Calculated properties

PBE0-D3(BJ)//ωB97X-D3(BJ) predicts that gaseous EtCp⁺ (triplet, cation of: ethylcyclopentadienyl radical) (remark: the singlet is spin-contaminated, so the true gap may differ much; a ground state's spin is unsure) has a singlet–triplet splitting ΔE_ST (singlet minus triplet, no ZPE) of 0.05 eV.
B2GP-PLYP-D3(BJ)//ωB97X-D3(BJ) gives gaseous WCl2(NH2)⁻ (triplet, anion of: amidodichlorotungsten) (remark: the singlet is spin-contaminated, so the true gap is probably about twice this; a ground state's spin is unsure) a singlet–triplet splitting ΔE_ST (singlet minus triplet, no ZPE) of 0.37 eV.
B2GP-PLYP-D3(BJ)//ωB97X-D3(BJ) gives gaseous WBr3⁺ (triplet, cation of: tungsten tribromide) (remark: the singlet is spin-contaminated, so the true gap may differ much; a ground state's spin is unsure) a singlet–triplet splitting ΔE_ST (singlet minus triplet, no ZPE) of 0.08 eV.
PBE0-D3(BJ)//ωB97X-D3(BJ) gives gaseous ZrCpBr2⁻ (triplet, anion of: dibromo(cyclopentadienyl)zirconium) (remark: the singlet is spin-contaminated, so the true gap may differ much; a ground state's spin is unsure) a singlet–triplet splitting ΔE_ST (singlet minus triplet, no ZPE) of 0.19 eV.
B2GP-PLYP-D3(BJ)//ωB97X-D3(BJ) gives gaseous MoBr(CO)2⁻ (triplet, anion of: bromodicarbonylmolybdenum) (remark: the singlet is spin-contaminated, so the true gap may differ much) a singlet–triplet splitting ΔE_ST (singlet minus triplet, no ZPE) of 0.13 eV.
PBE0-D3(BJ)//ωB97X-D3(BJ) gives gaseous TiOCl⁻ (triplet, anion of: chlorooxotitanium) (remark: the singlet is spin-contaminated, so the true gap is probably about twice this) a singlet–triplet splitting ΔE_ST (singlet minus triplet, no ZPE) of 0.18 eV.
B2GP-PLYP-D3(BJ)//ωB97X-D3(BJ) gives gaseous WF4(OH)⁻ (triplet, anion of: tetrafluoro(hydroxo)tungsten) (remark: the singlet is spin-contaminated, so the true gap may differ much; a ground state's spin is unsure) a singlet–triplet splitting ΔE_ST (singlet minus triplet, no ZPE) of 0.19 eV.
B2GP-PLYP-D3(BJ)//ωB97X-D3(BJ) gives gaseous Co(allyl) (name: (allyl)cobalt) (remark: the singlet is spin-contaminated, so the true gap is probably about twice this) a singlet–triplet splitting ΔE_ST (singlet minus triplet, no ZPE) of 0.59 eV.
ωB97M-V//ωB97X-D3(BJ) predicts that gaseous RhF2(OH) (name: difluoro(hydroxo)rhodium) has a singlet–triplet splitting ΔE_ST (singlet minus triplet, no ZPE) of 0.18 eV.
ωB97M-V//ωB97X-D3(BJ) predicts that gaseous TaI2⁻ (triplet, anion of: tantalum diiodide) (remark: the singlet is spin-contaminated, so the true gap is probably about twice this; a ground state's spin is unsure) has a singlet–triplet splitting ΔE_ST (singlet minus triplet, no ZPE) of 0.32 eV.
B2GP-PLYP-D3(BJ)//ωB97X-D3(BJ) predicts that gaseous PtCl⁺ (triplet, cation of: platinum monochloride) (remark: the singlet is spin-contaminated, so the true gap is probably about twice this) has a singlet–triplet splitting ΔE_ST (singlet minus triplet, no ZPE) of 0.13 eV.
r²SCAN-D4//ωB97X-D3(BJ) predicts that gaseous Cu(acac)2⁺ (triplet, cation of: bis(acetylacetonato)copper) (remark: the singlet is spin-contaminated, so the true gap is probably about twice this; a ground state's spin is unsure) has a singlet–triplet splitting ΔE_ST (singlet minus triplet, no ZPE) of 0.05 eV.
ωB97M-V//ωB97X-D3(BJ) gives gaseous Al(PH3)⁻ (triplet, anion of: (phosphine)aluminium) (remark: the singlet is spin-contaminated, so the true gap is probably about twice this) a singlet–triplet splitting ΔE_ST (singlet minus triplet, no ZPE) of 0.18 eV.
ωB97M-V//ωB97X-D3(BJ) gives gaseous TiCp(OMe) (name: (cyclopentadienyl)(methoxo)titanium) (remark: the singlet is spin-contaminated, so the true gap is probably about twice this) a singlet–triplet splitting ΔE_ST (singlet minus triplet, no ZPE) of 0.29 eV.
r²SCAN-D4//ωB97X-D3(BJ) gives gaseous AgF2⁺ (triplet, cation of: silver difluoride) (remark: the singlet is spin-contaminated, so the true gap is probably about twice this; a ground state's spin is unsure) a singlet–triplet splitting ΔE_ST (singlet minus triplet, no ZPE) of 0.05 eV.
PBE0-D3(BJ)//ωB97X-D3(BJ) predicts that gaseous WS (name: tungsten monosulfide) (remark: the singlet is spin-contaminated, so the true gap is probably about twice this; a ground state's spin is unsure) has a singlet–triplet splitting ΔE_ST (singlet minus triplet, no ZPE) of 0.30 eV.
r²SCAN-D4//ωB97X-D3(BJ) predicts that gaseous Ti(OtBu)⁺ (triplet, rearranged, cation of: (tert-butoxo)titanium) (remark: the singlet is spin-contaminated, so the true gap is probably about twice this) has a singlet–triplet splitting ΔE_ST (singlet minus triplet, no ZPE) of 0.39 eV.
ωB97M-V//ωB97X-D3(BJ) predicts that gaseous Nb(NH2)4⁻ (triplet, anion of: tetraamidoniobium) (remark: a ground state's spin is unsure; the ion is at best metastable) has a singlet–triplet splitting ΔE_ST (singlet minus triplet, no ZPE) of 0.06 eV.
B2GP-PLYP-D3(BJ)//ωB97X-D3(BJ) gives gaseous WMe3⁺ (triplet, cation of: trimethyltungsten) (remark: the singlet is spin-contaminated, so the true gap may differ much; a ground state's spin is unsure) a singlet–triplet splitting ΔE_ST (singlet minus triplet, no ZPE) of 0.12 eV.
PBE0-D3(BJ)//ωB97X-D3(BJ) predicts that gaseous Nb(NtBu)Br2⁻ (triplet, anion of: dibromo(tert-butylimido)niobium) (remark: the singlet is spin-contaminated, so the true gap may differ much) has a singlet–triplet splitting ΔE_ST (singlet minus triplet, no ZPE) of 0.21 eV.
B2GP-PLYP-D3(BJ)//ωB97X-D3(BJ) gives gaseous Zr(MeCp)2 (name: bis(methylcyclopentadienyl)zirconium) (remark: the singlet is spin-contaminated, so the true gap is probably about twice this) a singlet–triplet splitting ΔE_ST (singlet minus triplet, no ZPE) of 0.10 eV.
r²SCAN-D4//ωB97X-D3(BJ) gives gaseous PbF⁻ (triplet, anion of: lead monofluoride) (remark: the singlet is spin-contaminated, so the true gap is probably about twice this) a singlet–triplet splitting ΔE_ST (singlet minus triplet, no ZPE) of 0.20 eV.
ωB97M-V//ωB97X-D3(BJ) gives gaseous MoCl3⁺ (triplet, cation of: molybdenum trichloride) (remark: the singlet is spin-contaminated, so the true gap may differ much) a singlet–triplet splitting ΔE_ST (singlet minus triplet, no ZPE) of 0.22 eV.
PBE0-D3(BJ)//ωB97X-D3(BJ) predicts that gaseous WO(NH2)⁺ (triplet, cation of: amidooxotungsten) (remark: the singlet is spin-contaminated, so the true gap may differ much; a ground state's spin is unsure) has a singlet–triplet splitting ΔE_ST (singlet minus triplet, no ZPE) of 0.23 eV.